1. Mg$_{2}$Ge (111)/BaO$_{2}$ (001): r2SCAN+rVV10 with HSE06 band edges valence-band edge of Mg$_{2}$Ge above that of BaO$_{2}$ 3.04 eV, conduction-band edge of Mg$_{2}$Ge above that of BaO$_{2}$ -0.396 eV
2. KCl (110)/ZnSnSb$_{2}$ (110), lattice match 2: r2SCAN+rVV10 with HSE06 band edges valence-band edge of KCl above that of ZnSnSb$_{2}$ -4.26 eV, conduction-band edge of KCl above that of ZnSnSb$_{2}$ 1.97 eV
3. Cu$_{3}$Sn (100)/AlN (11$\bar{2}$0) interface: r2SCAN+rVV10 with HSE06 band edges (remark: this method failed a lab check: a barrier's change between two metals on one substrate) barrier height Φ$_{Bn}$ 3.17 eV, barrier height Φ$_{Bp}$ 2.47 eV
4. GaAs (110) on Si$_{3}$Ge (112) [diamond structure (110)]: r2SCAN+rVV10 interface separation energy 2.46 J m⁻², d$_{min}$ (film–substrate) 2.37 Å, interfacial dipole energy -0.225 eV
5. rhombohedral TiTa$_{2}$C$_{2}$ (space group R$\bar{3}$m): DFT-r2SCAN bulk modulus 262 GPa
6. tetragonal NaB$_{7}$C$_{2}$ (space group P4/mmm): r2SCAN+rVV10 bulk modulus 160 GPa
7. Pna21 MgSiN2(010) on Pcca BiGaO3(010), fit 2: r2SCAN+rVV10 interface separation energy 1.11 J m⁻², d$_{min}$ (film–substrate) 1.94 Å, interfacial dipole energy 1.97 eV
8. MgSc$_{2}$S$_{4}$ (110) on Si (110): r2SCAN+rVV10 interface separation energy 1.26 J m⁻², d$_{min}$ (film–substrate) 2.12 Å, interfacial dipole energy -0.548 eV
9. cubic CdS (110)/NaInS$_{2}$ (10$\bar{1}$4): r2SCAN+rVV10 with HSE06 band edges valence-band edge of CdS above that of NaInS$_{2}$ 0.363 eV, conduction-band edge of CdS above that of NaInS$_{2}$ -0.331 eV
10. P43212 SiO2(001) on Cmc21 Ge2ON2(110): r2SCAN+rVV10 interface separation energy 2.68 J m⁻², d$_{min}$ (film–substrate) 1.75 Å, interfacial dipole energy 0.818 eV
11. CuZn2GaO4 (space group Pmn21): DFT-HSE06 calculated min. direct gap 1.67 eV
12. ZnAl$_{2}$O$_{4}$ (100) on monoclinic Al$_{2}$O$_{3}$ (100): r2SCAN+rVV10 interface separation energy 1.33 J m⁻², d$_{min}$ (film–substrate) 1.80 Å, interfacial dipole energy -0.910 eV